Calculated properties

## a free-standing (101) film of 6 cation layers cut from tetragonal (P42/nmc) HfO2, indexed on a 3.6 × 3.6 × 5.2 Å cell, with 2 H2O taken up on each face, doped with 1 La for Hf and 1 interstitial H per 45 Å² cell, dopants in the middle layers
one-shot HSE06 on r²SCAN+rVV10 orbitals and geometries results
remark: not checked against measurements
solution energy (taking up hexagonal La2O3 and H2O and giving off monoclinic HfO2): -0.016 eV per La

## C54-type TiSi2(001), clean and reconstructed, after Br adsorption at 3.8 nm⁻², reaction HBr(g) → Br(surface) + 1/2 H2(g), 1.57 nm² supercell
r²SCAN+rVV10 results
remark: not checked against measurements; a rebuilt layer, which a real surface needn't reach
mean reaction energy (from zero up to this coverage): -1.94 eV

## amorphous InGaZnO4 bearing 6.9 OH groups per square nanometer, N atom (in C4H13N2OTi; bonded to 2 C and Ti) of the adsorbed product of the step O-Ti(NMe2)3* + H2O → O-Ti(NMe2)2(OH)* + HNMe2 (earlier: Ti(NMe2)4 binds at O-H and loses NMe2 as HNMe2), at a coverage of 0.86/nm²
r²SCAN ΔSCF on r²SCAN+rVV10 geometries results
remark: its lab check passed, but had no case like this; one small patch, and a learned potential made the glass; the surface is metastable, as it has a lower form; the product may have lower forms
core-level N 1s binding energy (from the vacuum level of the adsorbate-free surface, calibrated to one measured line): 402.69 eV

## indium gallium oxide (amorphous, 1 In per 5 Ga), Ga atom (bonded to 4 O at 1.83 to 1.92 Å), defect-free, melt-quenched sample 7
r2SCAN meta-GGA results
remark: such values missed their lab check; a learned potential made the glass
quadrupole coupling C_Q of ⁷¹Ga: 19.7 MHz
field-gradient asymmetry η: 0.36